First-principles data

Crystal	Space group	System	Theory	Remark	Result
In interstitial in carbon-doped oxide (SiCOH) with CH3:Si = 2:3	-	mean over the most stable site of each cell	PBEsol on r2SCAN geometries	not checked against measurements; the glass is a bond-switching model; inside a band	(2+/+) thermodynamic transition level above the valence band edge -0.69 eV
the reaction C6H6* → CHCHCHCHCHCH* on Cu(111)	-	-	rev-vdW-DF2	not checked against measurements	ΔE of reaction with adsorbates at infinite separation 1.96 eV
Al(111) surface carrying 3.6 adsorbed oxygen atoms per nm², with no termination before adsorption	-	reaction 1/2 O2(g) → O(surface), cell area 0.83 nm²	r2SCAN+rVV10	this method missed its lab check	mean ΔE_rxn from zero up to this coverage -4.79 eV; mean differential reaction energy over the coverage step from 1.2 per nm² to this coverage -4.90 eV
clean (001) face of TiSi₂ in the C54 structure	-	N atom (bonded to 2 Si and 3 Ti of the surface) of reacted NF3 (split into N (on Si and Ti), F (on Si) and 2 × F (on Ti)), areal coverage of 0.64 per square nanometer	RPBE ΔSCF on r2SCAN+rVV10 geometries	its lab check passed, but had no case like this; the thin slab distorts; the surface is metastable, as it has a lower form; other products may be lower	N 1s binding energy (referenced to the Fermi level, calibrated to one measured line) 397.46 eV
Al₃YN₄	Cm	manganese incorporated on the yttrium sublattice, chemically ordered alloy	DD-RSH-CAM	-	minimum Mn–N interatomic distance in charge state -1 2.05 Å; off-center distance of the Mn dopant, charge state -1 0.05 Å
the aqueous cleavage of the Si-C bond of Si(NH2)3-CH2SiH3 (a cluster model of SiCN) by acid hydrolysis with H3O⁺	-	3 further explicit waters, etchant at 1 mol/L, associative path	LC-ωPBE-D3(BJ)/SMD//B3LYP-D4	this method missed its lab check; the change with temperature is unreliable; probably overstates the barrier, as another protonated group would leave first	log10 of the Eyring rate constant per bond (s⁻¹) at 80 °C and 1 M etchant -8.9; log10 of the Eyring rate constant per bond (s⁻¹) at 160 °C and 1 M etchant -4.9
gas-phase reaction RuO3 → RuO + O2	-	-	transition-state theory on ωB97M-V//PBE0-D3(BJ) with Lindemann falloff	this method missed its lab check on main-group rates; the saddle lies below the separated products; unsure, as CCSD(T) disagrees; spin-contaminated; spin-orbit coupling is treated only roughly; the products need a change of spin	upper bound on the rate constant as log10(k/s⁻¹), 300 °C, 100 Pa N₂ -22.0
Cr₂Ti	Fd3̄m	-	TASK	not checked against measurements	ρ₀λ product (constant mean free path approximation) 13.7 ×10⁻¹⁶ Ω m²
amorphous Si₃N₄ with surface densities of 4.3 NH₂ and 4.3 NH per nm²	-	Mo(CO)6 adsorbed on a full inhibitor layer of acetic acid (bound by AcOH + NH2* → C2H3O2* + NH3; 4.3 per nm²), surface cell area 1.16 nm², p = 10 Pa	transition-state theory on HSE06-D3(BJ)//r2SCAN+rVV10	not checked against measurements; one patch of a glass that a learned potential made; the slab has a lower form; with estimated vibrations	log10(θ) at adsorption-desorption equilibrium for the intact molecule, 250 °C, reactions ignored -7.2
InGaZnO₄ (amorphous, quench rate = 270 K/ps)	-	O atom (bonded to 2 In and 1 Ga; 3.05 Å from the defect) at interstitial H (charge -1; as a hydroxyl; nearest metals In at 2.7 Å, In at 2.8 Å, Ga at 3.2 Å, In at 3.5 Å and Zn at 3.5 Å)	HSE06 on r2SCAN geometries	such values missed their lab check; a learned potential made the glass; it may ionize in a larger cell; metals trap two of the electrons, and in HSE06 such forms are almost never as stable as charge +1	oxygen-17 quadrupolar coupling C_Q 5.59 MHz
amorphous In-Zn mixed oxide with a molar In-to-Zn ratio of 1:5	-	Zn atom (bonded to 5 O; 3.53 Å from the defect) at interstitial H (charge -1; as a hydroxyl; nearest metals In at 2.3 Å, Zn at 2.4 Å, Zn at 2.5 Å, Zn at 2.5 Å and Zn at 2.6 Å)	HSE06 on r2SCAN geometries	such values missed their lab check; a learned potential made the glass; metals trap two of the electrons, and in HSE06 such forms are almost never as stable as charge +1; the sign means little, as η is near 1	⁶⁷Zn NMR quadrupolar coupling parameter C_Q -22.5 MHz
gas-phase reaction SiI3CH2CHCH2 → SiI2CH2CHCH2 + I	-	-	optB88-vdW//PBE0-D3(BJ)	not checked against measurements	298 K enthalpy of reaction 271.7 kJ mol⁻¹
gas-phase PF₃ elimination from Ir(PF₃)⁺ leaving bare Ir⁺	-	-	ωB97M-V//ωB97X-D3(BJ)	not checked against measurements; a ground state's spin is unsure	ΔE of dissociation at 0 K 3.08 eV
reaction Ru(CH2CHCHCH2)(PhEt)* → Ru(CH2CHCHCH)(PhEt)* + H* on Ru(0001)	-	PhEt: ethylbenzene	RPBE//rev-vdW-DF2	-	activation barrier relative to the adsorbed reactant 0.84 eV; ETS relative to the gas-phase reactant 0.44 eV
initially bare Si(100), with buckled dimers (p(2×2)), after adsorbing 10.2 Cl per nm²	-	1.18 nm² cell	HSE06//r2SCAN+rVV10	a rebuilt layer, which a real surface needn't reach; r2SCAN+rVV10 missed its lab check on level shifts	ΔV_vac relative to the unmodified surface, referenced to the bulk-like potential in the slab interior 0.83 eV
amorphous SiO₂ surface with a Si-CH₃ density of 4.1 nm⁻²	-	reaction SiMe3(NMe2) → SiMe3* + NMe2* (opening one of the surface's Si-O bonds; SiMe3(NMe2) = (dimethylamino)trimethylsilane), surface cell area 1.45 nm², p = 10 Pa	transition-state theory on rev-vdW-DF2//r2SCAN+rVV10	this method missed its lab check on sticking probabilities; a higher saddle may lie on the way; an unconfirmed saddle; may include the release of crowding strain; one patch of a glass that a learned potential made; the product can fall back, so it assumes a further step that takes 1 s; the slab may have a lower form; with estimated vibrations	log₁₀ of the net reaction rate per surface site (s⁻¹) at 150 °C, side reactions ignored -27.2; log₁₀ of the net reaction rate per surface site (s⁻¹) at 250 °C, side reactions ignored -24.9; log₁₀ of the net reaction rate per surface site (s⁻¹) at 350 °C, side reactions ignored -23.3; log₁₀ of the net reaction rate per surface site (s⁻¹) at 450 °C, side reactions ignored -22.2
gas-phase ion-pair dissociation e⁻ + BrF₄ → BrF₃⁺ + F⁻ + e⁻	-	-	r2SCAN-D4//ωB97X-D3(BJ)	not checked against measurements	thermodynamic threshold energy at 0 K 10.03 eV
gaseous SeCl3	-	name: selenium trichloride	binary-encounter-Bethe (BEB) theory on Hartree-Fock orbitals with an ωB97M-V threshold	not checked against measurements	Maxwellian EII rate coefficient at kT_e = 2 eV 2.4e-16 m³/s; Maxwellian EII rate coefficient at kT_e = 3 eV 2.3e-15 m³/s; Maxwellian EII rate coefficient at kT_e = 5 eV 1.6e-14 m³/s; Maxwellian EII rate coefficient at kT_e = 10 eV 8.9e-14 m³/s
Hf2Si	I4/mcm	Hf on Si's site paired with one Si vacancy	r²SCAN	not checked against measurements; a lower path may exist	activation volume of migration in the basal plane 14.0 Å^3; Vineyard attempt frequency in the basal plane 180 THz; modulus of the saddle-point imaginary phonon frequency for migration perpendicular to the c axis 4.7 THz
the gas-phase dissociation Si(OH)(OtBu)3⁺ → Si(OH)(OtBu)2 + OtBu⁺ (rearranged)	-	-	ωB97M-V//ωB97X-D3(BJ)	not checked against measurements	ΔE of dissociation at 0 K 2.36 eV
the transition state in the aqueous cleavage of the Y-O bond of YCl2(H2O)-OY(OH)2(H2O) (a cluster model of Y2O3) by OH⁻	-	3 further explicit waters, etchant at 1 mol/L, hydrolysis; at this point: Y-O breaks	B3LYP-D4/C-PCM	-	r(Y–O_leaving) 3.480 Å; imag. freq. (abs. value) 67 cm^-1
gas-phase RuOF₄ fragmenting into RuF₄ and atomic oxygen	-	-	ωB97M-V//ωB97X-D3(BJ)	not checked against measurements	energy required to break the bond at T = 0 K 3.21 eV
gaseous RhMeF2	-	name: difluoro(methyl)rhodium	r2SCAN-D4//ωB97X-D3(BJ)	the singlet is spin-contaminated, so the true gap is probably about twice this	S–T gap E_singlet − E_triplet (without ZPVE) 0.36 eV
Ir	Fm-3m	dissolved Ti	PBEsol on r2SCAN geometries	the same calculation in r2SCAN missed its lab check on differences between solutes; this route is in doubt	Q_vac (equilibrium, from the most stable site) 4.79 eV
the gas-phase dissociative electron attachment e⁻ + CF3CH2I → CF3 + CH2I⁻	-	parent molecule: 1,1,1-trifluoro-2-iodoethane	CCSD(T)//ωB97X-D3(BJ)	not checked against measurements	thermodynamic threshold energy at 0 K 3.00 eV
TiO₂ rutile with mixed substitutional and interstitial Be doping (1 Ti-site Be and 1 Be_i per 16 f.u.)	-	lowest arrangement found, stress-free, space group C2/m, the ideal rutile cell's axes a ≤ b, single domain at 0 K and fixed strain	r2SCAN+rVV10 with PBEsol's Born charges and ε∞	this method missed its lab check; the rutile cell is partly reconstructed; the rutile cell can't hold a distortion that may lower it; undoped rutile TiO2 comes out much too soft	static relative permittivity εr (lowest principal value) 77.2; middle eigenvalue of the static dielectric tensor 146; maximum static dielectric eigenvalue ε_max 213
an O vacancy in amorphous In-Ga-Zn oxide (In:Ga:Zn = 10:1:1)	-	177-atom sample no. 6, Fermi level at the conduction band minimum, against ½O2	r²SCAN	a learned potential made the glass; not checked against measurements; corrected for the glass's own relaxation	E_f + Em (lowest formation energy, long-range migration barrier), q = +2 2.02 eV
the sublimation 1/4 Rh4F20(s) → RhF5(g)	-	molecular crystal, space group P21/c, 2 formula units per primitive cell	r2SCAN+rVV10//rev-vdW-DF2	the same calculation in rev-vdW-DF2 missed its lab check on differences between like compounds; a free molecule has an imaginary mode; a free molecule's electronic state is unsure	energy of sublimation in the static-lattice approximation 180.5 kJ mol⁻¹; enthalpy of sublimation at 298 K 174.3 kJ mol⁻¹
anatase TiO2 with 2 Ga for Ti and 2 interstitial Li in 8 formula units	-	lowest arrangement found, stress-free	r2SCAN+rVV10	this method missed its lab check; functionals give different forms of the rutile cell; these methods wrongly put other TiO2 phases below rutile	energy difference ΔE relative to the rutile structure -46.5 meV per formula unit
amorphous InGaZnO_x (In/Ga/Zn molar ratio 2/1/2)	-	O atom (bonded to 2 In, 1 Ga and 1 Zn at 1.82 to 2.36 Å), defect-free, melt-quenched sample 2	LAK on r2SCAN geometries	such values missed their lab check; a learned potential made the glass	oxygen-17 quadrupolar coupling C_Q 2.39 MHz
MoSi₂	I4/mmm	C11b phase, pure shear stress on the (011) plane in the [100] direction	r²SCAN	-	minimum phonon frequency over q-points commensurate with a small supercell at a shear strain of 10.5% (excluding acoustic modes at Γ, imaginary given as negative) 4.63 THz; minimum phonon frequency over q-points commensurate with a small supercell at a shear strain of 14% (excluding acoustic modes at Γ, imaginary given as negative) 3.38 THz
Ru adatom on Mo(110)	-	-	transition-state theory on r2SCAN+rVV10	this method missed its lab check on barriers	hop frequency per pathway in the easiest direction at 25 °C 1.1 s⁻¹; hop frequency per pathway in the easiest direction at 100 °C 320 s⁻¹; hop frequency per pathway in the easiest direction at 250 °C 200000 s⁻¹; hop frequency per pathway in the easiest direction at 400 °C 7.3e+06 s⁻¹